A neutral missing Se atom (v_Se) (site 3 of 3) in PbCd5S3Se3 in Cm, monoclinic (periodic cell with 36 atoms) was studied in LDA, where its calculated widest gap near the Fermi level equals 0.886 eV and its calculated gap between filled and empty levels equals 0.886 eV.